{"formula": "Cu4O4N", "sg": "#2", "xc": "r²SCAN+U+rVV10", "rigidity modulus [GPa]": 22, "modulus of elasticity [GPa]": 59}
{"formula": "MoFeAs2", "sg": "#11", "xc": "DFT (r2SCAN)", "rigidity modulus [GPa]": 81, "modulus of elasticity [GPa]": 199}
{"formula": "Hf4AsN4Te", "sg": "P2/c", "xc": "DFT (r2SCAN)", "rigidity modulus [GPa]": 71, "modulus of elasticity [GPa]": 184}
{"formula": "AlWO4", "sg": "C2/m", "xc": "DFT (r2SCAN)", "rigidity modulus [GPa]": 154, "modulus of elasticity [GPa]": 387}
{"formula": "Ta5Zn", "sg": "P21/m", "xc": "DFT (r2SCAN)", "rigidity modulus [GPa]": 59, "modulus of elasticity [GPa]": 161}
{"formula": "VZn", "sg": "#129", "xc": "DFT (r2SCAN)", "rigidity modulus [GPa]": 57, "modulus of elasticity [GPa]": 147}
{"formula": "Sr8Ti7SiO24", "sg": "#221", "xc": "DFT (r2SCAN)", "rigidity modulus [GPa]": 127, "modulus of elasticity [GPa]": 311}
{"formula": "Sr3Au4Al4", "sg": "I-43m", "xc": "DFT (r2SCAN)", "rigidity modulus [GPa]": 17, "modulus of elasticity [GPa]": 47}